| compound | space group | method | remark | result |
|---|---|---|---|---|
| Mo3Ga4Mn2BeMgO16 | P3m1 | DFT-r2SCAN | without scattering by spins | lattice thermal conductivity along a at 300 K by the Boltzmann equation in r2SCAN 10.85 W/(m K); lattice thermal conductivity along b at 300 K by the Boltzmann equation in r2SCAN 10.85 W/(m K); lattice thermal conductivity along c at 300 K by the Boltzmann equation in r2SCAN 6.80 W/(m K); mean lattice thermal conductivity with one isotope of each element at 300 K by the Boltzmann equation in r2SCAN 9.59 W/(m K); lattice thermal conductivity in its best direction at 300 K by the Boltzmann equation in r2SCAN 10.85 W/(m K) |
| ordered KIn0.5Ga0.5Sn2 | P2_12_12_1 | r²SCAN+rVV10 | - | lattice thermal conductivity along a at 300 K by the Boltzmann equation in r2SCAN 1.19 W/(m K); lattice thermal conductivity along b at 300 K by the Boltzmann equation in r2SCAN 1.06 W/(m K); lattice thermal conductivity along c at 300 K by the Boltzmann equation in r2SCAN 1.03 W/(m K); free path beyond which half of the heat is carried at 300 K by the Boltzmann equation in r2SCAN 49.4 nm; mean lattice thermal conductivity with one isotope of each element at 300 K by the Boltzmann equation in r2SCAN 1.10 W/(m K); share of the heat-carrying phonons' scattering that is by four-phonon collisions at 300 K by the Boltzmann equation in r2SCAN 7.3 % |
| In2AgLiTe4 | Pc | DFT-r2SCAN | - | lattice thermal conductivity along a at 300 K by the Boltzmann equation in r2SCAN 1.82 W/(m K); lattice thermal conductivity along b at 300 K by the Boltzmann equation in r2SCAN 1.74 W/(m K); lattice thermal conductivity along c at 300 K by the Boltzmann equation in r2SCAN 1.92 W/(m K); free path beyond which half of the heat is carried at 300 K by the Boltzmann equation in r2SCAN 118.1 nm; mean lattice thermal conductivity with one isotope of each element at 300 K by the Boltzmann equation in r2SCAN 1.84 W/(m K); share of the heat-carrying phonons' scattering that is by four-phonon collisions in r2SCAN at 300 K 27 % |
| ordered Hg0.5Cd0.5Te | P3m1 | DFT-r2SCAN | - | lattice thermal conductivity along a at 300 K by the Boltzmann equation in r2SCAN 1.14 W/(m K); lattice thermal conductivity along b at 300 K by the Boltzmann equation in r2SCAN 1.14 W/(m K); lattice thermal conductivity along c at 300 K by the Boltzmann equation in r2SCAN 1.04 W/(m K); free path beyond which half of the heat is carried at 300 K by the Boltzmann equation in r2SCAN 19.9 nm; mean lattice thermal conductivity with one isotope of each element at 300 K by the Boltzmann equation in r2SCAN 1.11 W/(m K); share of the heat-carrying phonons' scattering that is by four-phonon collisions at 300 K by the Boltzmann equation in r2SCAN 43.6 % |